DFT results

When tetragonal Ba$_2$CaIn$_3$Sn$_4$ [#115] is calculated with r²SCAN, the wavelength (dip in reflectance) is 480 nm and the reflectance (dip in reflectance) is 51 %.
When tetragonal MnPtAuZn [#99] is calculated with r²SCAN, the states at the Fermi level per eV per atom of its element (Mn 3d) is 0.23, the states at the Fermi level per eV per atom of its element (Pt 5d) is 0.15, the states at the Fermi level per eV per atom of its element (Au 5d) is 0.092 and the states at the Fermi level per eV per atom of its element (Zn 3d) is 0.005.
When rhombohedral SrCa$_6$O(PO$_4$)$_4$ [#166] is calculated with r²SCAN, the electron mass (in the ab plane) is 0.64 m_e and the electron mass (along c) is 0.63 m_e.
We ran r2SCAN+rVV10 on tetragonal Sn$_4$S$_5$ [#87] and found that its resistivity times mean free path along worst axis is 27.4 ×10⁻¹⁶ Ω m².
We ran r2SCAN+rVV10 on triclinic PoS [#1] and found that its electron mass within layers is 0.49 m_e, its electron density of states mass is 0.48 m_e, its effective density of conduction states at 300 K is 8.3e+18 per cm³, its distance to the next conduction band is 0.41 eV, its hole mass is 0.31 m_e and its hole mass within layers is 0.23 m_e.
We ran HSE on orthorhombic Cd(VO)$_2$(PO$_4$)$_2$ [#43] and found that its sizes of the largest moments within atomic spheres (V) is 0.74 μB and its sizes of the largest moments within atomic spheres (O) is 0.11 μB.
We ran r2SCAN+rVV10 on triclinic C$_{10}$H$_{12}$N$_4$O$_2$SZn [#2] and found that its hole mass (at 6° from a) is 6.0 m_e, its hole mass (at 12° from the normal to the ab plane) is 17 m_e and its hole mass (at 16° from b) is 43 m_e.
When tetragonal K$_3$SiF$_7$ [#127] is calculated with r²SCAN, the bulk modulus is 36 GPa.